According to r²SCAN, the (11-20) face of YCo2Zn [#160] (6.0 Å slab) has an average DOS within approximately ±0.2 eV of the Fermi level of 0.684 states/eV per atom, a degree of spin polarisation around EF of -36.29 % and a largest single-site spin moment (m_max) of 1.722 Bohr magnetons.

At the r2SCAN+rVV10 level, Y3GaSe2 [#71] shows an average DOS within approximately ±0.2 eV of the Fermi level of 0.205 states/eV per atom.

According to GGA-PBEsol, the (11-20) face of Hf2ZrN2 [#160] (8.0 Å slab) has an average DOS within approximately ±0.2 eV of the Fermi level of 0.720 states/eV per atom.

At the rVV10 level, a sheet of PtPdSe4 [C2/m] (2 layers) shows an average DOS within approximately ±0.2 eV of the Fermi level of 0.324 states/eV per atom.